{"formula": "monoclinic HfO2", "sg": "P21/c", "case": "Mg on Hf's site next to Mg on Hf's site", "xc": "r2SCAN meta-GGA", "remark": "the host may rearrange around Mg_Hf–Mg_Hf(-1)", "binding energy (positive = bound) for Mg_Hf^{-} + Mg_Hf^{0} ⇌ (Mg_Hf–Mg_Hf)^{-} [eV]": 1.08}